Crystal; Symmetry; Case; Method; Remark; Result
P segregated to the coincidence interface between Mo(110) and Ti(0001); -; one solute atom per 1.05 nm², matched at 15:14 surface cells, rotated by 0.4°, Ti strained by 1.4% and -0.6%; DFT-r2SCAN; "this method missed its lab check; an idealized interface, with no sites tried inside the Ti; the partner has distorted; the host has moments that may be an artifact"; "effect of solute on work of separation, per solute atom, Rice-Wang (positive = cohesion-enhancing, negative = embrittling), Mo-side fracture surface carrying the solute 0.30 eV; solute-induced change in work of separation, with the solute on the Mo side after fracture 0.05 J/m²"
monoclinic HfO2; P21/c; F on O's site next to Ti on Hf's site, charge -1, spin 1, on the O site with 3 Hf at a mean 2.08 Å, about C1 symmetry, nucleus: O with 3 Hf at 2.10 to 2.19 Å and 1 Ti at 2.23 Å, 2.23 Å from the atom with the most spin; r2SCAN on HSE06 geometries; the sign means little, as η is near 1; ¹⁷O quadrupole coupling constant 0.49 MHz
amorphous InGaO_x (In/Ga = 1/5); -; "Ga atom (bonded to 4 O; 2.71 Å from the defect) at interstitial H (charge -1; as H on metal; nearest metals Ga at 1.7 Å, Ga at 1.8 Å, Ga at 2.7 Å, Ga at 3.2 Å and Ga at 3.2 Å)"; DFT-r2SCAN; "such values missed their lab check; a learned potential made the glass; usually not the lowest form at this charge; the sign means little, as η is near 1"; "nuclear quadrupole coupling constant C_Q of ⁷¹Ga 11.9 MHz; η (EFG) 0.93"
Bi3 supported on 4H-SiC(0001) with one H bonded to every surface Si atom; -; lowest heaped or upright form; r2SCAN+rVV10; -; "minimum Bi-Bi interatomic distance in the cluster 2.86 angstrom; d_min(H_surf) 3.22 angstrom; Bader net charge on the supported cluster (positive = electron-deficient) 0.04 e; μ_spin(cluster), Hirshfeld 1.0 Bohr magnetons; cluster adhesion energy referenced to the unrelaxed gas-phase cluster in its supported shape (positive means bound) 0.32 eV"